DFT results

| Crystal | Symmetry | Case | Theory | Remark | Result |
|---|---|---|---|---|---|
| CaHfSi2 | Amm2 | (010) surface, 10.0 Å film | DFT (LDA) | - | mean distance to the nearest neighbour 2.590 Å; distance between the film's outermost nuclei 8.697 Å; shortest distance between two atoms 2.369 Å |
| Mn3Pt | P63/mmc | (0001) surface, 7.9 Å film | DFT (PBEsol) | doubtful | work function 5.3 eV |
| Ag | Fm-3m | Cd substituting for Ag, 1 in 27 | PET-OMAD-S (machine-learned potential) | - | substitution energy -0.2 eV |
| Mn2P2As3Cl3 | P31m | - | vdW-DF-cx | - | density of states within about 0.4 eV of the Fermi level 0.215 states/eV per atom; spin polarisation near the Fermi level 14.72 %; largest spin moment on one atom 4.026 μB |
| ordered Na0.5Li0.5AlO2 | C2221 | - | DFT (PBEsol) | - | density 2.645 g/cm³; mean distance to the nearest neighbour 1.850 Å; lattice constant a 7.231 Å; lattice constant b 7.687 Å; lattice constant c 6.683 Å; mean distance from Li to its 4 nearest neighbours 2.065 Å |
| ordered W0.5Mo0.5Si2 | C2/m | (100) face, 15.6 Å thick film | DFT (PBEsol) | - | work function 4.5 eV |
| Pt2Ni2Cd3Sn3 | Pm | - | AM05 | doubtful: it includes the strain energy of another functional's geometry | energy of formation -0.3 eV per atom |
| MgCdSSe | P3m1 | - | MACE-MPA-0 (machine-learned potential) | - | volume 27 Å³ per atom |